DFT results

an isolated In atom on the clean (10-10) surface of wurtzite-phase ZnO was studied in transition-state theory on HSE06//r²SCAN+rVV10 with r²SCAN+rVV10's prefactor (remark: the same calculation in r2SCAN+rVV10 missed its lab check on barriers; the program warned about an electronic state), where its surface-diffusion hop rate per path, lowest-barrier direction, 25 °C equals 1.2e+10 s⁻¹ and its surface-diffusion hop rate per path, lowest-barrier direction, 100 °C equals 3.2e+10 s⁻¹.